DFT results

crystal, space group, system, theory, remark, result
tetragonal Ba7Bi3O2, I4/mmm, "v_Ba× defect (site 2 of 3), 24 atoms/cell", DFT-r2SCAN, -, electronic DOS in a window of about ±0.4 eV centered on the Fermi energy 0.028 states/eV per atom
Mn2Co3Al, Cmmm, -, DFT-PBEsol, -, longitudinal acoustic velocity (polycrystalline average) 6.966 km s⁻¹; aggregate shear-wave velocity VS 3.896 km s⁻¹; Debye temperature from elastic wave velocities 578.6 K
orthorhombic Ti2Zn5Sn, Pbam, "Zr_Ti defect, 1/8 substitution", DFT-r2SCAN, -, lattice constant a 5.661 Å; b lattice parameter 11.28 Å; unit-cell edge length c 3.953 Å; average distance from the impurity site to the 12 nearest atoms 2.865 Å; volume change per atom 1.434 %
orthorhombic YMn2PN, Cmcm, -, PET-OMat-S (machine-learned potential), without LO-TO splitting, highest optical phonon frequency at Γ 724 cm-1
orthorhombic Pd4Ni2Ge2Si (010), Amm2, d_slab = 10.9 Å, HISS, doubtful: it includes the strain energy of another functional's geometry, γ_surf 1.75 J/m^2
tetragonal Ce2Pd2Pb (100), P4/mbm, d_slab = 7.8 Å, DFT-r2SCAN, -, electronic DOS in a window of about ±0.2 eV centered on the Fermi energy 3.291 states/eV per atom
triclinic CsSnTe2S, P-1, "Sb_S defect, 1/6 substitution", DFT-PBEsol, -, substitution energy E_sub 1.72 eV
monoclinic Cd2SnBr6, C2/m, "Al_Cd defect, 1/8 substitution", rVV10, -, calculated occupied-unoccupied gap 0.000 eV
tetragonal SrCa2NSb, P4/mmm, -, vdW-DF2, -, second-order elastic constant C44 37.59 GPa; Hill-averaged Poisson ratio 0.180; longitudinal acoustic velocity (polycrystalline average) 5.225 km s⁻¹; aggregate shear-wave velocity VS 3.264 km s⁻¹; Debye temperature from elastic wave velocities 361.5 K
hexagonal Ti2Sn, P6_3/mmc, -, WC+SOC, "doubtful: the average over energy may be far from the value at the Fermi level itself, and can even change the other way", electronic DOS in a window of about ±0.4 eV centered on the Fermi energy 0.959 states/eV per atom
monoclinic Zr2Te (100), C2/m, d_slab = 7.6 Å, r2SCAN+D3(BJ), -, work function Φ 4.01 eV
rhombohedral Ti2Pt3Zn2, R-3m, -, r2SCAN+SOC, -, E_form -0.75 eV atom⁻¹
tetragonal WRuNi2, I4/mmm, -, WC, doubtful: it includes the strain energy of another functional's geometry, E_form -0.03 eV atom⁻¹
In6Al7, R-3m, "Pb substituting for In (16-fold site), 1 in 24", r2SCAN+SOC, -, substitution energy E_sub 0.22 eV
tetragonal Ba2MgAu4Zn3, P-4m2, "v_Zn× defect (4-fold site), 30-site supercell, all Δμ = 0 relative to the elemental phases", DFT-r2SCAN, -, E_form 0.80 eV
K2TeBr4I2, C2/m, "neutral K vacancy, 36-atom cell", r2SCAN+rVV10, -, calculated largest Eg near the Fermi energy 1.901 eV; calculated occupied-unoccupied gap 0.000 eV